DFT results

formula, space group, theory, remark, magnetic moment [μ_B/atom]
Pb3Pa2O8, I4/mmm, r²SCAN, -, 0.00
KTiS2, R-3m, r²SCAN, -, 0.00
SrGe2O5, C2/c, HSE, -, 0.00
CsSbBr6, C2/c, r2SCAN+rVV10, -, 0.00
half-Heusler ScAuSn, -, GGA-PBE, -, 0.00
ZrCo3Si2, P6/mmm, r²SCAN, -, 0.00
MnRuBr6, R3, r2SCAN+U+rVV10, -, 0.38
ScOs2Sb, Fm-3m, r2SCAN+rVV10, -, 0.00
NaRhS2, R-3m, r2SCAN+rVV10, -, 0.00
H4POCl, Cm, r2SCAN+D4, -, 0.00
La2FeAs4, P2_1, r²SCAN, -, 0.00
RbLi2P, Pmmn, LAK, -, 0.00
RbLaOsO4, P4/nmm, r²SCAN, -, 0.29
orthorhombic Cd2SnO4, -, GGA-PBE, -, 0.00
MgTa2O4, Pnnm, r²SCAN, -, 0.00
Zr3Al2, P4_2/mnm, r²SCAN, -, 0.05
double perovskite LiBa2ReO6, Fm-3m, r2SCANh, -, 0.00
Ba3FeIrO7, I4mm, r²SCAN, the magnetic order is undecided, 0.00
TlF, I-43m, GGA-PBE, -, 0.00
L12 TaCo3, Pm-3m, GGA-PBE, -, 0.00
PbZrO4, P-42_1m, r²SCAN, -, 0.00
LiCrVO4, Imma, r2SCAN+U, the magnetic order is undecided, 0.00
Li3NbO4, Pmn2_1, HSE, -, 0.00
LaPdGa6, P4/mmm, r²SCAN, -, 0.00